Computed values

- NbAu4 (space group I4/m), (110) facet, 13.5-Å-thick slab: WC density of electronic states g(E) within roughly 0.2 eV on either side of the Fermi level 0.637 states/eV per atom
- CrIr3 (space group Pmmn): DFT (PBEsol) density of electronic states g(E) within roughly 0.2 eV on either side of the Fermi level 0.887 states/eV per atom, polycrystalline shear modulus in the Voigt-Reuss-Hill approximation 202.5 GPa, VRH Young's modulus 513.1 GPa, Hill-averaged Poisson ratio 0.267, longitudinal wave speed cL in a polycrystal 5.706 km/s, transverse wave speed cT in a polycrystalline solid 3.217 km/s
- Zr2VS4Te2 (space group Cm), sheet, 1 layer: HSE06+D3(BJ) density of electronic states g(E) within roughly 0.2 eV on either side of the Fermi level 0.125 states/eV per atom, spin polarisation near the Fermi level 33.93 %, maximum local spin moment 1.735 μ_B
- Sr5Mg (space group P-62m), (10-10) facet, 12.1-Å-thick slab: BLYP (remark: doubtful) density of electronic states g(E) within roughly 0.2 eV on either side of the Fermi level 0.577 states/eV per atom
- PdNiCu2 (space group R-3m), (10-10) surface, 6.0 Å film: HSE06 hybrid DFT density of electronic states g(E) within roughly 0.2 eV on either side of the Fermi level 0.295 states/eV per atom, spin polarisation near the Fermi level 7.16 %, maximum local spin moment 1.003 μ_B
- YTi2Al4 (space group I4/mmm): rMS-RPBEl density of electronic states g(E) within roughly 0.2 eV on either side of the Fermi level 0.920 states/eV per atom
- SrMgPt2Sn (space group I-4m2), (100) surface, 6.5 Å film: r2SCAN meta-GGA density of electronic states g(E) within roughly 0.2 eV on either side of the Fermi level 0.491 states/eV per atom
- NbW3Mo2 (space group P4/mmm), (101) surface, 12.0 Å film: r2SCAN+SOC density of electronic states g(E) within roughly 0.2 eV on either side of the Fermi level 0.601 states/eV per atom
- LaCu2P2 (space group I4/mmm), (100) facet, 7.7-Å-thick slab: r2SCAN meta-GGA density of electronic states g(E) within roughly 0.2 eV on either side of the Fermi level 0.312 states/eV per atom
- Ag2Te2Se (space group C2/m), (100) facet, 6.9-Å-thick slab: DFT (PBEsol) density of electronic states g(E) within roughly 0.2 eV on either side of the Fermi level 0.643 states/eV per atom
- NpAsTe (space group P4/nmm): LDA+SOC density of electronic states g(E) within roughly 0.2 eV on either side of the Fermi level 2.182 states/eV per atom, maximum local spin moment 3.005 μ_B, largest orbital moment magnitude on any atom 3.409 μ_B
- BaIn (space group Cmcm): HSE06 hybrid DFT density of electronic states g(E) within roughly 0.2 eV on either side of the Fermi level 0.240 states/eV per atom